Calculated properties

rev-vdW-DF2//r2SCAN+rVV10 run on amorphous Si3N4 with 4.3 NH2 and 4.3 NH per nm², reaction BuSH → SBu* + H* (by S-H scission, opening one of the surface's Si-N bonds; BuSH = butanethiol), 1.16 nm² cell (remark: r2SCAN+rVV10 missed its lab check on barriers; its edge-sharing tetrahedra may be unusually reactive; one patch of a glass that a learned potential made; the slab has a lower form) finished: transition-state energy relative to the adsorbed state = 0.71 eV, ETS − E(separated reactants) = 0.00 eV
rev-vdW-DF2//r2SCAN+rVV10 run on amorphous SiO2 surface with an OH density of 4.1 nm⁻², reaction O-H* + SiMe3(NMe2) → O-SiMe2(NMe2)* + CH4 (first ligand exchange), 1.45 nm² simulation cell (remark: r2SCAN+rVV10 missed its lab check on barriers; a higher saddle may lie on the way; a lower path may exist; one patch of a glass that a learned potential made) finished: forward reaction barrier from the adsorbed state = 1.68 eV, saddle-point energy relative to the separated reactants = 0.68 eV, energy barrier of the reverse surface reaction, from adsorbed products = 2.61 eV, energetic span δE, max(Ej − Ei) with state j after state i, desorption included = 1.68 eV
r2SCAN+rVV10 run on Si(111) capped by a monolayer of H, one on each topmost Si, etch step (*Si)GeHF2 + H2O(g) → *SiH + GeHF2(OH)(g) (H2O breaking the last Ge-Si back bond), in-plane supercell area: 1.15 nm2 (remark: this method missed its lab check on barriers) finished: intrinsic barrier from the adsorbed state = 1.91 eV, transition-state energy vs. reactants at infinite separation = 1.61 eV, transition-state energy relative to the adsorbed products = 1.68 eV, highest overall barrier between any state and a later state, with the desorption step counted = 1.91 eV
ωB97M-V//r2SCAN+rVV10 run on monoclinic HfO2(-111) ALD starting surface with 2.3 terminal hydroxyls and 2.3 bridging hydroxyls (OH) per nm², reaction Mo(CO)6 → Mo(CO)5* + CO (neutral ligand's displacement), 1.31 nm² simulation cell (remark: not checked against measurements; a more strongly bound state lies off this path; the barrier may be largely the molecule's release from another site) finished: forward reaction barrier from the adsorbed state = 1.24 eV, energetic span δE, max(Ej − Ei) with state j after state i, desorption included = 1.24 eV
rev-vdW-DF2//r2SCAN+rVV10 run on Cl-terminated Ge(110), reaction P(SiH3)3(g) + Cl* → P(SiH3)2* + SiH3Cl(g) (exchange with a surface group; the two bonds swap partners) at a surface Ge atom, 1.36 nm² simulation cell (remark: not checked against measurements; includes the strain of a crowded layer) finished: forward reaction barrier from the adsorbed state = 2.11 eV, saddle-point energy relative to the separated reactants = 1.64 eV, energy barrier of the reverse surface reaction, from adsorbed products = 0.17 eV
r2SCAN+rVV10 run on amorphous Ta2O5 surface with an OH density of 4.7 nm⁻², reaction Ru(dmbd)(CO)3 → Ru(dmbd)(CO)2* + CO (Ru(dmbd)(CO)3 = tricarbonyl(2,3-dimethylbutadiene)ruthenium), 1.27 nm² periodic slab model (remark: this method missed its lab check on barriers; one patch of a glass that a learned potential made; other bonds change too; the slab has a lower form) finished: transition-state energy relative to the adsorbed state = 1.77 eV, ETS − E(separated reactants) = 0.61 eV
HSE06-D3(BJ)//r2SCAN+rVV10 run on otherwise clean Si(001)-2×1, reaction F* + H* → HF(g) (recombinative desorption) at neighbouring atoms of two dimers in one row (Ge-F and Ge-H), 2.36 nm² cell (remark: r2SCAN+rVV10 missed its lab check on barriers; a state with two lone dangling bonds may have a lower, spin-polarized form) finished: activation energy = 1.63 eV, energy barrier of the reverse surface reaction, from adsorbed products = 0.61 eV
rev-vdW-DF2//r2SCAN+rVV10 run on W(110) with 0.9 Cl per nm² on its terrace, etch step *W + *Cl → WCl(g) (the W is an adatom, and takes Cl from the terrace), 1.13 nm² cell (remark: not checked against measurements; a higher saddle may lie on the way) finished: activation energy = 0.55 eV, transition-state energy relative to the adsorbed products = 0.23 eV
r2SCAN+rVV10 run on amorphous MoO3 with 4.1 OH per nm² (a model of molybdenum's native oxide), reaction butanal → C4H7O* + H* (by C-H scission), 1.46 nm² cell (remark: this method missed its lab check on barriers; from a constrained structure, not a true saddle; its electronic state is in doubt; one patch of a glass that a learned potential made) finished: transition-state energy relative to the adsorbed state = 2.12 eV, ETS − E(separated reactants) = 1.05 eV
r2SCAN+rVV10 run on clean GaAs(001)-β2(2×4), reaction Zn(CH3)2(g) → ZnCH3* + CH3* (dissociative adsorption; ZnCH3 goes to the As atom and CH3 to the Ga atom) at a threefold atom at the trench's edge and the dimer atom that it bears (bare Ga and bare As), 2.55 nm² simulation cell (remark: this method missed its lab check on barriers; no saddle was found; the barrier from the intact adsorbed state is unknown) finished: forward barrier from the beginning of the reaction path = 0.00 eV
rev-vdW-DF2 on r2SCAN+rVV10 geometries run on borophosphosilicate glass with three B and two P to 14 Si (modelled as Si28B6P4O75), reaction P-O + H2 → P-H + H-O of one molecule with one P-O bond, at the bond with the lowest transition state found (remark: barely checked against measurements; the glass is a bond-switching model; probably about 0.2 eV too low, to judge by coupled cluster on molecules; a higher saddle may lie on the way; the H passes by way of another atom) finished: transition-state energy above the molecule's lowest state beside the bond = 1.05 eV